Calculations on W$_{3}$MoSi$_{8}$ [P2/m] with LAK (remark: doubtful: it includes the strain energy of another functional's geometry) yield a ΔH$_{f}$ of -0.26 eV per atom.

Calculations on W$_{3}$MoSe$_{2}$Te$_{6}$ [Pm] with rev-vdW-DF2 yield a ΔH$_{f}$ of -0.19 eV per atom.

With DFT (PBEsol), we obtain for In3PSb2 [Imm2] a ΔH$_{f}$ of -0.09 eV per atom.

With DFT (PBE), we obtain for Fe3S4 [Fd-3m] a ΔH$_{f}$ of -0.38 eV per atom.

Calculations on Al$_{6}$PAs$_{5}$ [P3m1] with DFT (r2SCAN) yield a ΔH$_{f}$ of -0.65 eV per atom.

With DFT (r2SCAN), we obtain for Nb2TaCo3 [Cm] (remark: doubtful: it includes the strain energy of another functional's geometry) a ΔH$_{f}$ of 0.11 eV per atom.

With DFT (PBE), we obtain for Al$_{3}$PAs$_{2}$ [Cm] a ΔH$_{f}$ of -0.53 eV per atom.

Calculations on Sc$_{3}$BN$_{4}$ [P2$_{1}$/m] with PET-OMat-S (machine-learned potential) yield a ΔH$_{f}$ of -1.43 eV per atom.